First-principles data

## trigonal lithium niobate, H incorporated on the O sublattice (H_O)
r2SCAN with HSE06 band edges + a polaron self-interaction correction results
remark: such peaks were too low in GaN; this method missed its lab check on levels
peak emission energy E_em for hole capture at charge 0 (if radiative): 3.31 eV

## low-density amorphous structure of InGaZnO4 at 5.24 grams per cubic centimetre, O atom (neighbours Ga at 1.84 Å (which has 3 O), Zn at 1.88 Å (4 O), In at 2.15 Å (6 O), In at 2.61 Å (7 O); 2.95 Å from the defect) at an O vacancy (charge +1; the missing O was bonded to 1 In, 2 Ga and 1 Zn; nearest metals Ga at 1.8 Å, Ga at 1.9 Å, In at 2.7 Å, Zn at 2.9 Å and Zn at 3.7 Å)
r2SCAN results
remark: not checked against measurements; a learned potential made the glass; this form is never the stable one in HSE06
¹⁷O isotropic hfcc: -47.8 MHz
principal ¹⁷O HFCC (smallest in magnitude): -36.2 MHz
principal ¹⁷O HFCC (middle in magnitude): -36.4 MHz
largest-magnitude principal value of the ¹⁷O hyperfine tensor: -70.8 MHz

## amorphous SiO2 with 4.1 OH per nm², reaction O-H* + HfCp(NMe2)3 → O-Hf(C5H5)(NMe2)2* + HNMe2 (HfCp(NMe2)3 = (cyclopentadienyl)tris(dimethylamido)hafnium) at a full inhibitor layer of acetic acid (bound by AcOH + OH* → C2H3O2* + H2O; 3.4 per nm²), less one molecule per cell,, 1.45 nm² cell
ωB97M-V//r2SCAN+rVV10 results
remark: not checked against measurements; one patch of a glass that a learned potential made; the slab has a lower form
final-state energy with products adsorbed, relative to reactants at infinite separation: -1.86 eV
net reaction energy with reactants and products at infinite separation: -1.29 eV

## a free-standing (100) film of 8 cation layers cut from anatase (I41/amd) TiO2, at +2% biaxial strain, bare
r2SCAN+rVV10 results
remark: not checked against measurements
CN_eff (cation layer 1 from the surface, two-face average): 4.5
CN_eff (cation layer 2 from the surface, two-face average): 5.5
CN_eff (cation layer 3 from the surface, two-face average): 5.9
CN_eff (cation layer 4 from the surface, two-face average): 5.9

## neutral P atom interacting with a neutral W atom in vacuum, energy: CM frame, scattering: classical, potential: repulsive part, state: lowest found
scalar-relativistic MP2 results
remark: not checked against measurements; less sure, as one determinant describes the pair poorly
momentum-transport cross section for collisions at 100 eV: 3.98 Å²
momentum-transport cross section for collisions at 300 eV: 2.46 Å²
momentum-transport cross section for collisions at 1000 eV: 1.29 Å²

## hexagonal gallium nitride, K incorporated on the Ga sublattice (K_Ga), total magnetic moment 1 μB for q = +1 and 2 μB for q = 0
r2SCAN results
remark: the spin is unsure; may be a broken-symmetry spin state; this method missed its lab check
transition level ε(+1/0) measured from the VBM: 0.28 eV
transition level ε(+1/0) measured down from the CBM: 2.09 eV

## monoclinic hafnium oxide, Cu incorporated on the Hf sublattice (Cu_Hf), spin-polarized, total moment 2 μB at charge state -1 and 1 μB at charge state -2, not the lowest-energy structure but a metastable one at charge state -1
HSE06 results
remark: the host also self-traps holes; such energies were too low in their lab check
vertical valence-band-to-defect transition energy, initial charge -1: 2.74 eV

## H-covered Si(001)-2×1, with one As atom just under the site, reaction H* + H* → H2(g) (recombinative desorption) at the two atoms of one dimer (Si-H and Si-H), 2.36 nm² cell
RPBE//r2SCAN+rVV10 results
remark: r2SCAN+rVV10 missed its lab check on barriers
activation energy E_a: 2.12 eV

## substrate-free Hf0.5Zr0.5O2 film with a thickness of 6 cation layers, cut parallel to the (010) plane of the polar Pca21 crystal, polar along c, Hf and Zr ordered in alternate layers, after adsorption of 4 H2O on each face of the 27 Å² cell
one-shot HSE06 on r2SCAN+rVV10 orbitals and geometries results
remark: not checked against measurements; some molecules are loosely bound and turn easily; sensitive to the arrangement of H
change in ionization potential relative to the bare film (from the bulk VBM, averaged over both surfaces): 0.04 eV

## amorphous Si3N4 with 4.3 NH2 and 4.3 NH per nm², etch step (*N)3SiF + HF(g) + H2O(g) → (*N)2SiF2 + *NH + H2O(g) (HF breaking the Si-N back bond, with H2O as the proton's relay), initial bond lengths at one Si site: Si–F 1.59 Å, Si–N 1.73, 1.76, 1.78 Å, cell area 1.16 nm²
r2SCAN+rVV10 results
remark: not checked against measurements; its edge-sharing tetrahedra may be unusually reactive; one patch of a glass that a learned potential made; one site of one small amorphous model; the surface is metastable, as it has a lower form
reaction energy ΔE = E(separated products) − E(separated reactants): -0.50 eV

## amorphous GaZnO_x (Ga/Zn = 5/1), O atom (bonded to 2 Ga and 2 Zn; 3.36 Å from the defect) at an O vacancy (charge 0; the missing O was bonded to 3 Ga; nearest metals Ga at 1.5 Å, Ga at 1.9 Å, Ga at 2.5 Å, Ga at 3.1 Å and Ga at 3.5 Å)
LAK on r2SCAN geometries results
remark: such values missed their lab check; a learned potential made the glass
¹⁷O quadrupole coupling C_Q (eQV_zz/h): -3.54 MHz

## the gas-phase dissociative ionization e⁻ + Ti(NH2)(NMe2) → Ti(NH2) + NMe2⁺ + 2 e⁻
PBE0-D3(BJ)//ωB97X-D3(BJ) results
remark: not checked against measurements; a structure keeps a stray imaginary mode; a ground state's spin is unsure; the ion is taken intact, though it has a lower isomer
thermodynamic energy threshold E_thr at 0 K: 12.12 eV